Simulation summary

We ran r²SCAN on the La-Pd-Ag compound La2PdAg (P2_1/m) and found that its partial DOS of La 5d states at E_F per eV and La atom is 1.24, its partial DOS of La 4f states at E_F per eV and La atom is 0.12, its partial DOS of Pd 4d states at E_F per eV and Pd atom is 0.13 and its partial DOS of Ag 4d states at E_F per eV and Ag atom is 0.043.
We ran r²SCAN on the Ti-Nb compound TiNb (P4/nmm) and found that its partial DOS of Ti 3d states at E_F per eV and Ti atom is 1.25 and its partial DOS of Nb 4d states at E_F per eV and Nb atom is 1.01.
We ran r²SCAN on Ti2MnPt9 (P4/mmm) and found that its partial DOS of Ti 3d states at E_F per eV and Ti atom is 0.26, its partial DOS of Mn 3d states at E_F per eV and Mn atom is 0.16 and its partial DOS of Pt 5d states at E_F per eV and Pt atom is 0.64.
When the Fe-Ni compound Fe7Ni3 (C2/m) is calculated with r²SCAN, the partial DOS of Fe 3d states at E_F per eV and Fe atom is 0.49 and the partial DOS of Ni 3d states at E_F per eV and Ni atom is 0.76.
When Sc2IrPt3Ge4 (P-4m2) is calculated with r²SCAN, the partial DOS of Sc 3d states at E_F per eV and Sc atom is 1.08, the partial DOS of Pt 5d states at E_F per eV and Pt atom is 0.22, the partial DOS of Ir 5d states at E_F per eV and Ir atom is 0.38, the partial DOS of Ge 4s states at E_F per eV and Ge atom is 0.062 and the partial DOS of Ge 4p states at E_F per eV and Ge atom is 0.32.
When DyNi2P2 (I4/mmm) is calculated with r²SCAN, the partial DOS of Dy 5d states at E_F per eV and Dy atom is 0.28, the partial DOS of Ni 3d states at E_F per eV and Ni atom is 0.37 and the partial DOS of P 3p states at E_F per eV and P atom is 0.18.
We ran r²SCAN+rVV10 on La6Sn2BiSe3 (lanthanum tin bismuth selenide) (C2/m) and found that its partial DOS of Se 4p states at E_F per eV and Se atom is 0.041.
When CaRhGe3 (calcium rhodium germanide) (I4mm) is calculated with r²SCAN, the partial DOS of Ca 3d states at E_F per eV and Ca atom is 0.20, the partial DOS of Rh 4d states at E_F per eV and Rh atom is 0.36, the partial DOS of Ge 4s states at E_F per eV and Ge atom is 0.051 and the partial DOS of Ge 4p states at E_F per eV and Ge atom is 0.27.